Calculated properties

- PZT 50/50 in P4mm, tetragonal: r²SCAN calculated smallest direct gap including spin–orbit coupling (SOC) 3.08 eV
- TlBa2(OH)7 in C2/c: r²SCAN calculated smallest direct gap including spin–orbit coupling (SOC) 3.12 eV
- Mg2TeS in P3m1, trigonal: r²SCAN+rVV10 calculated smallest direct gap including spin–orbit coupling (SOC) 1.83 eV
- Mg2TeSe in P3m1, trigonal: r²SCAN+rVV10 calculated smallest direct gap including spin–orbit coupling (SOC) 2.13 eV